With r2SCAN, we obtain for a Ga atom (bonded to 4 O at 1.79 to 1.92 Å) in amorphous form of Ga₂O₃ (defect-free, quenched sample 8) (remark: such values missed their lab check; a learned potential made the glass) a ⁷¹Ga NMR quadrupolar coupling parameter C_Q of 14.8 MHz and a quadrupolar asymmetry of 0.78.
With r2SCAN+rVV10, we obtain for the ligand transfer F* + SiBr4 → Br* + SiFBr3, which hands Br to a top Al atom (originally bonded to 4 F and 2 O) on AlOF in amorphous form (1.39 nm² cell) (remark: not checked against measurements; one site of one small amorphous model; the starting site has a lower form) an adsorption energy before reaction (negative if bound) of -0.66 eV, an energy of the separated products relative to the separated reactants of -0.19 eV and a ΔE from separated reactants to adsorbed products, prior to desorption of -0.06 eV.
With r2SCAN+rVV10//rev-vdW-DF2, we obtain for the loss of one H atom from adsorbed OC(O)CHC(O)O to the Pt(111) surface, leaving OC(O)CC(O)O* and H* (remark: the same calculation in rev-vdW-DF2 missed its lab check) an energy barrier for the surface reaction from the adsorbed initial state of 0.90 eV.
Calculations on the 90 O atoms in a-GaZnO (Ga:Zn = 1:1) (defect-free, quenched sample 5) with r2SCAN (remark: not checked against measurements; a learned potential made the glass) yield an average initial-state chemical shift in O 1s binding energy for the 35 atoms coordinated to 2 Ga and 1 Zn, with respect to the mean over all oxygen atoms of -0.03 eV, an average initial-state chemical shift in O 1s binding energy for the 9 atoms coordinated to 2 Ga and 2 Zn, with respect to the mean over all oxygen atoms of 0.31 eV, an average initial-state O 1s binding energy shift of the 6 atoms coordinated by 3 Ga, relative to the average over all O atoms of 0.46 eV, an average initial-state chemical shift in O 1s binding energy for the 21 atoms coordinated to 1 Ga and 2 Zn, with respect to the mean over all oxygen atoms of -0.29 eV and an average initial-state chemical shift in O 1s binding energy for the 15 atoms coordinated to 1 Ga and 3 Zn, with respect to the mean over all oxygen atoms of 0.06 eV.
Calculations on the bond scission of adsorbed CH₃N(CH)CH₂CH₂N(CH₃)CH₃ that gives CH₃N(CH₃)CH₂CH₂NCH₃* and CH* on the Al-terminated (101̄1) surface of Ni₂Al₃ with optB88-vdW//rev-vdW-DF2 (remark: not checked against measurements) yield a surface reaction energy ΔE, each adsorbate in its own cell of -1.72 eV.
Calculations on an N atom (bonded to 2 C and Hf, and to Mo of the surface; one of 3 alike) of intact adsorbed Hf(NEtMe)4 on clean Mo(110) surface (coverage 0.65 per nm²) with PBEsol ΔSCF on r2SCAN+rVV10 geometries (remark: not checked against measurements) yield a core-level N 1s binding-energy shift (relative to N bonded to 2 C and Hf in gaseous Hf(NEtMe)4, after adding the adsorbate-free surface's work function) of 0.61 eV.
With ωB97X-D3(BJ), we obtain for the gas-phase reaction Hf(MeCp)2(CH3)2 + Si(OH)2(OSiH3)2 → Hf(OSi(OH)(OSiH3)2)(MeCp)2(CH3) + CH4 (second reactant: a molecular model of a geminal silanol; surface modeled: silica) an entropy of activation at 298 K with respect to the free reactants (singlet channel, 1 bar standard state) of -230.3 J/(mol K) and a ZPE(TS) − ΣZPE(isolated reactants) for the singlet path of 5.2 kJ/mol.
Calculations on a hydroxyl's O at interstitial H (charge +1) in a-InGaO (In:Ga = 1:2) with r2SCAN with half a core hole (remark: such values missed their lab check; a learned potential made the glass; some sites aren't minima in HSE06; some sites include a lasting rearrangement of the glass) yield an average O K-edge NEXAFS onset energy (10 sites each bonded to 1 In and 1 Ga, 0.25 Mb cross-section criterion, 1 eV broadening, aligned using the experimental ZnO peak) of 533.74 eV, an average O K-edge NEXAFS onset energy (4 sites each bonded to 1 In and 2 Ga, 0.25 Mb cross-section criterion, 1 eV broadening, aligned using the experimental ZnO peak) of 534.13 eV, a center of gravity of the O K-edge absorption from 528 to 548 eV (mean of 32 sites, 1 eV broadening, energy scale calibrated to the measured ZnO peak) of 540.31 eV, an O K-edge absorption centroid (528–548 eV, 1 eV broadening, calibrated to the measured ZnO peak, minimum over 32 sites) of 539.75 eV, an O K-edge absorption centroid (528–548 eV, 1 eV broadening, calibrated to the measured ZnO peak, maximum over 32 sites) of 540.75 eV and a 1σ scatter in the centre of gravity of the oxygen K-edge absorption among 32 sites of 0.25 eV.
Calculations on the reaction CBr4(g) → CBr3* + Br* (dissociative adsorption; CBr3 goes to the Sb atom and Br to the In atom) at two bonded surface atoms (bare In and bare Sb) on clean InSb(110) (1.80 nm² cell) with transition-state theory on RPBE//r2SCAN+rVV10 (remark: r2SCAN+rVV10 missed its lab check on barriers; its electronic state is in doubt; this method's largest rise lies between other states) yield a log10(rate/s⁻¹) per free site from the gas at 1 Torr, 300 °C of -2.3, a log10(rate/s⁻¹) per free site from the gas at 1 Torr, 400 °C of -1.6 and a log10(rate/s⁻¹) per free site from the gas at 1 Torr, 500 °C of -1.0.
With r2SCAN+rVV10//rev-vdW-DF2, we obtain for the decomposition of CH₃OH* to CH₃O* + H* over Ru(101̄5) in the presence of coadsorbed cyclopentadienyl (Cp) at 1.8 nm⁻² (1.69 nm² cell) (remark: the same calculation in rev-vdW-DF2 missed its lab check on clean surfaces' barriers; the clean surface's cell may differ in width) a ΔΔE_TS (covered − clean, each vs. gas phase) of 0.41 eV.
With r2SCAN on r2SCAN+rVV10 geometries, we obtain for one H2O molecule in amorphous GeS₂ network (at one cell's bottleneck, centred 2.45 Å from the nearest atom of the undisturbed glass, closest contact H to S 2.22 Å) (remark: not checked against measurements; a learned potential made the glass) a percolation barrier for permeation through the glass, measured from the free gas of 0.09 eV and a migration barrier from the lowest-energy site to the highest saddle point on the most favorable path through the glass of 0.52 eV.
With HSE06 (relaxed in HSE06), we obtain for the O-site Cl dopant in low-density a-InGaZnO₄ (4.75 g/cc) (at an O site originally bonded to Ga at 1.88 Å, Zn at 2.01 Å, In at 2.26 Å, In at 2.45 Å) (remark: a learned potential made the glass; not checked against measurements; one site in one model) a Fermi level, counted upwards from the conduction band minimum, at which the ion takes two electrons and parts into a neutral O vacancy and a distant ion (charge +1) of -0.21 eV.
Calculations on the complex formed by a Mg substitutional on Hf and a vacant O site in monoclinic hafnium(IV) oxide (on the O site with 3 Hf neighbours at a mean 2.08 Å, net spin 1 μB at charge -1 and 0 μB at charge -2, in a metastable form at charge -2) with HSE06 yield a mass-weighted lattice relaxation ΔQ between the -1 and -2 charge states of 2.88 amu^½ Å and a maximum atomic displacement between charge states -1 and -2 of 0.18 Å.
With r2SCAN + harmonic transition-state theory, we obtain for O-vacancy defect near the interface of an amorphous ZrO₂ film on amorphous Al₂O₃ (0.6 Å into the amorphous ZrO2 from interface 1, total charge +2, reaction: H in the O vacancy + H on a nearby anion → the vacancy + H2) (remark: one path at one site in one model; the products have a lower arrangement; only H's modes are counted, with one too many at the saddle; no tunnelling; not checked against measurements) a kinetic isotope effect on the reverse rate constant, kH/kD, at 125 °C of 1.9 and a kinetic isotope effect on the reverse rate constant, kH/kD, at 400 °C of 1.6.
With HSE06, we obtain for As on Se's site in MgZn7Se8 [F-43m] (an ordered alloy, on the 16e site with 4 Zn neighbours at a mean 2.47 Å) (remark: not checked against measurements) a ZPL energy for electron capture by the 0 charge state of 1.83 eV, a reorganisation energy λ for electron capture by a centre of charge 0 of 0.38 eV, a ⟨ħω⟩ (e⁻ capture, initial q = 0) of 24 meV, a lower bound on the HR factor for electron capture at charge 0 of 15.6, a classical barrier for nonradiative electron capture in the 0 charge state of 1.37 eV and a PL peak position for radiative electron capture by the 0 charge state of 1.45 eV.
With HISS, we obtain for the complex formed by a Li substitutional on Ga and F in an interstitial position in wurtzite gallium mononitride (net spin 1 μB at charge 0 and 0 μB at charge -1) (remark: the same atoms are lower as another defect; this method missed its lab check) a charge-state transition level (0/−1) referenced to the VBM of 1.47 eV and a charge-state transition level (0/−1) under the CBM of 2.59 eV.
Calculations on the complex formed by a Ga-on-As antisite and an O substitutional on As in zincblende gallium monoarsenide (charge -1, Cs symmetry, local vibrational mode: the 2nd highest of 2 found about its light atoms) with HSE06 at r2SCAN's lattice yield a vibrational wavenumber in the harmonic approximation using a cell with 64 sites and a single k point of 386 cm-1.
Calculations on vacancy-mediated migration of Sn in molybdenum monophosphide [P6̄m2, No. 187] (on P's site, paired with a vacancy of P) with optB86b-vdW on r2SCAN geometries (remark: the same calculation in r2SCAN missed its lab check) yield a diffusion activation energy at constant vacancy concentration of 2.05 eV.
With ωB97M-V/SMD//B3LYP-D4, we obtain for the aqueous-phase reaction of H₃PO₄, aided by H₃O⁺, with the silicon nitride model compound Si(NH₂)₃-NH₂ to break the Si–N bond (3 further explicit waters, etchant at 1 mol/L, its parts already together, associative path) (remark: this method missed its lab check; ωB97M-V's Si-N barriers are far below those from measured etch rates) an electronic part (gas phase) of the Gibbs activation barrier at 25 °C of 67.4 kJ/mol, a continuum solvation component of the Gibbs free energy barrier at 25 °C of 6.8 kJ/mol, a zero-point component ΔE_ZPE of the Gibbs activation energy at 25 °C of -11.2 kJ/mol, a finite-temperature enthalpy correction to the Gibbs free energy barrier (without ZPVE) at 25 °C of 2.3 kJ/mol and a −TΔS‡ at 25 °C of -6.4 kJ/mol.
Calculations on the complex formed by a B substitutional on Mg and a Ti substitutional on Mg in rocksalt magnesium monoxide (charge +2, spin 1/2, about C1 symmetry, nucleus: Mg with 6 O at 2.07 to 2.24 Å, 2.94 Å from the atom with the most spin) with PBEsol on HSE06 geometries (remark: the isotropic part lacks core polarization) yield a ²⁵Mg Fermi contact term a_iso of -1.23 MHz and a ²⁵Mg axial hyperfine parameter b (A∥ = a + 2b) of -0.18 MHz.
With PW6B95-D3(BJ)//ωB97X-D3(BJ), we obtain for the reactant complex of the gas-phase ligand exchange ReF6 + AlI3 → ReF5I + AlFI2 (doublet) (remark: not checked against measurements; strong spin-orbit coupling is left out) an enthalpy change from the free reactants at 298 K of -45.4 kJ/mol.
Calculations on an Y substitutional on Sc in scandium trialuminide [Pm3̄m, No. 221] (rich limits set by the pure elements or spontaneous vacancies, ignoring other compounds) with PBEsol on r2SCAN geometries (remark: not checked against measurements) yield a solution energy of Y under Al-rich conditions, relative to bulk Y of -1.66 eV and a solution energy of Y under Sc-rich conditions, relative to bulk Y of 0.23 eV.
Calculations on the complex formed by a La substitutional on Zr and a N substitutional on O in monoclinic zirconium(IV) oxide [P2₁/c, No. 14] (charge -1, spin 1/2, on the O site with 4 Zr at a mean 2.21 Å, about C1 symmetry, nucleus: Zr with 6 O at 2.06 to 2.26 Å and 1 N at 2.28 Å, 2.28 Å from the atom with the most spin) with r2SCAN on HSE06 geometries (remark: this charge is never the stable one) yield a quadrupole interaction constant eQV_zz/h for zirconium-91 of -17.7 MHz and a Voronoi atomic spin population ρ of -0.006 electrons.
With r2SCAN-D4//ωB97X-D3(BJ), we obtain for the product complex of the gas-phase abstraction Pt(CH3)2(cod) + F → Pt(cyclo[CH2CH2CHCHCH2CHCHCH])(CH3)2 + HF (doublet; cod: 1,5-cyclooctadiene) (remark: not checked against measurements) an enthalpy change from the free reactants at 298 K of -240.0 kJ/mol.